Computed values

Task: estimate the r²SCAN result for Be on Ga's site next to Si on Ga's site in zinc-blende GaAs (F-43m) (charge 0, atom: Si with 4 As at 2.39 to 2.41 Å, part of the defect).
Answer: Bader charge of Si (ground state) 1.14 e

Q: What does r²SCAN give for F on O's site next to Si on Ge's site in alpha-quartz GeO2 (P3121) (charge +1, C1 symmetry, atom: the defect's Si, with 1 F and 3 O as neighbours)?
A: The on-site force constant (stiffest axis, with all other atoms held) is 49.7 eV/Å², the on-site force constant (middle axis, with all other atoms held) is 47.2 eV/Å² and the on-site force constant (softest axis, with all other atoms held) is 45.7 eV/Å².

Task: estimate the DD-r²SCAN result for a rhodium dopant on a titanium site in rutile titanium dioxide (P4$_2$/mnm) (μ$_{tot}$(q = +2) = 3 μB, μ$_{tot}$(q = +1) = 2 μB) (remark: depends on the cell's size; from an extrapolated curve; such values missed their lab check).
Answer: relaxation energy (charge +2, from the geometry of charge +1) 0.92 eV and Huang Rhys factor (charge +2, from the geometry of charge +1) 26

Q: What does r²SCAN+rVV10 give for the reaction Si-H* + Ge(NMe2)4 → Si-Ge(NMe2)3* + HNMe2 (ligand exchange on a hydrogen-ended surface) on Si(100)-(2×1) with a monolayer of hydrogen (one H on every dimerized Si) (1.18 nm² supercell)?
A: The change in the cell's outward dipole (after the step, with any gaseous product gone, from the surface before the step) is 0.19 e Å.

Task: estimate the HSE result for a manganese dopant on a lead site in galena (lead sulfide) (Fm$\bar{3}$m) (remark: this method missed its lab check).
Answer: only stable charge 0.00 e

Task: estimate the HSE result for Al on Bi's site in rhombohedral Bi2Se3 (R-3m).
Answer: distance from the Al atom to its nearest neighbour, Se (charge 0) 2.56 Å and displacement of the Al atom from the lattice site (charge 0) 0.23 Å

Task: estimate the r²SCAN on HSE06 geometries result for the indium-zinc pair (In$_{\mathrm{Ga}}$–Zn$_{\mathrm{Ga}}$) in wurtzite gallium nitride (P6$_3$mc) (charge 0, spin 1/2, about Cs symmetry, nucleus: N with 2 Ga at 1.91 Å, 1 Zn at 1.98 Å and 1 In at 2.12 Å, 3.16 Å from the atom with the most spin) (remark: in a test radical the isotropic part was over 25% off the all-electron value).
Answer: isotropic ¹⁴N hyperfine coupling a 9.71 MHz and axial ¹⁴N hyperfine coupling b (A∥ = a + 2b) 6.39 MHz

Q: What does r²SCAN+rVV10 + harmonic transition-state theory on rescaled r²SCAN geometries and vibrations give for nitrogen interstitial migration in ditungsten carbide (W$_2$C) (P$\bar{3}$1m) (stable site: N in place of C, C pushed out, fastest path inside the (001) plane, 1 bar partial pressure of both NH$_3$ and H$_2$, dilute, no compound forming) (remark: not checked against measurements; the lowest interstitial has a host atom off its site, which may take a high barrier to reach; in the undisturbed crystal it would dissolve less, bind to vacancies more strongly and perhaps move faster; one saddle of the network is mostly a move of host atoms, with an assumed prefactor; reaching this path from the most stable site may cost more)?
A: The log10 of the permeability in atoms/(m s) (100 °C) is -10.6, the log10 of the permeability in atoms/(m s) (400 °C) is 4.3 and the log10 of the permeability in atoms/(m s) (800 °C) is 11.4.